DFT results

| Crystal | Space group | System | Method | Result |
|---|---|---|---|---|
| epsilon-SnCu3 | #59 | applied [010]–[100] shear of +1.5% | MACE-MPA-0 (machine-learned potential) | strain energy 0.410 meV per atom; shear component of the stress tensor 0.607 GPa |
| Sr5Se4Te | #71 | uniaxial strain ε = +1.2% along [001] | BEEF-vdW | strain energy 0.789 meV per atom; axial stress under uniaxial loading (tensile positive) 0.665 GPa |